Calculated properties

1. a free-standing (-111) film of 5 cation layers cut from monoclinic (P21/c) Hf0.5Zr0.5O2, Hf and Zr in alternate planes, with 1 × (O replaced by 2 F) on each face per 44 Å² cell: r²SCAN+rVV10 (remark: not checked against measurements) ECoN in cation layer 1 (numbered from the side with the higher vacuum level) 6.2, ECoN in cation layer 2 (numbered from the side with the higher vacuum level) 6.8, ECoN in cation layer 3 (numbered from the side with the higher vacuum level) 6.7, ECoN in cation layer 4 (numbered from the side with the higher vacuum level) 6.8, ECoN in cation layer 5 (numbered from the side with the higher vacuum level) 6.3
2. freestanding (101)-oriented tetragonal HfO2 (P42/nmc) thin film with a thickness of 5 cation layers, indices based on a 3.6 × 3.6 × 5.2 Å unit cell, bare surfaces: r²SCAN+rVV10 (remark: not checked against measurements; it may have no barrier to the lower form; only metastable) ECN of cation layer 1 from each surface, averaged over the two sides 6.2, ECN of cation layer 2 from each surface, averaged over the two sides 7.1, ECN of cation layer 3 from each surface, averaged over the two sides 7.0
3. free-standing (110) slab of monoclinic (P21/c) ZrO2 with 8 cation layers, surface loading of 1 HF for every 39 Å² of each face: r²SCAN+rVV10 (remark: not checked against measurements) ECN of cation layer 1 from each surface, averaged over the two sides 5.8, ECN of cation layer 2 from each surface, averaged over the two sides 6.8, ECN of cation layer 3 from each surface, averaged over the two sides 6.7, ECN of cation layer 4 from each surface, averaged over the two sides 6.7